Calculated properties

r²SCAN predicts that $\mathrm{Si_{Sb}}$–$\mathrm{H_{i}}$ in gallium antimonide-I (most stable configuration of each charge state) (remark: not checked against measurements) has a lowest principal elastic dipole moment at charge 0 (positive sign: defect expands the lattice) of -1.8 eV, an intermediate eigenvalue of the elastic dipole tensor in charge state 0 (positive for lattice expansion) of -1.8 eV and a maximum eigenvalue of the elastic dipole tensor P$_{ij}$ for q = 0 (positive = expansive) of 0.9 eV.
HSE predicts that $\mathrm{Cl_{O}}$–$\mathrm{Ga_{Zr}}$ in monoclinic zirconia in P2$_{1}$/c, #14 (most stable configuration of each charge state) (remark: not checked against measurements) has a lowest principal value of the force dipole tensor at defect charge q = -2, Fermi level at the top of the valence band (positive when it dilates the crystal) of 4.8 eV, a middle of the three eigenvalues of the elastic dipole P, charge state q = -2, Fermi level pinned at the VBM, P > 0 for expansion of 12.6 eV and a highest principal component of the elastic dipole tensor, P$_{max}$ (charge state -2, Fermi level at the valence band maximum, positive for expansion of the host) of 14.9 eV.
HSE predicts that $\mathrm{N_{O}}$–$\mathrm{Ta_{Hf}}$ in hafnium oxide (HfO$_{2}$) in Pca2$_{1}$, #29 (most stable configuration of each charge state) (remark: the supercell may bias an open shell's anisotropy; not checked against measurements) has a lowest principal value of the force dipole tensor at defect charge q = +1, Fermi level at the top of the valence band (positive when it dilates the crystal) of -5.8 eV, a middle of the three eigenvalues of the elastic dipole P, charge state q = +1, Fermi level pinned at the VBM, P > 0 for expansion of -2.6 eV and a highest principal component of the elastic dipole tensor, P$_{max}$ (charge state +1, Fermi level at the valence band maximum, positive for expansion of the host) of 0.6 eV.
HSE predicts that $\mathrm{Sn_{Zn}}$–$\mathrm{H_{i}}$ in B4 zinc oxide (most stable configuration of each charge state) (remark: not checked against measurements) has a lowest principal value of the force dipole tensor at defect charge q = +1, Fermi level at the top of the valence band (positive when it dilates the crystal) of 10.7 eV, a middle of the three eigenvalues of the elastic dipole P, charge state q = +1, Fermi level pinned at the VBM, P > 0 for expansion of 12.2 eV and a highest principal component of the elastic dipole tensor, P$_{max}$ (charge state +1, Fermi level at the valence band maximum, positive for expansion of the host) of 17.0 eV.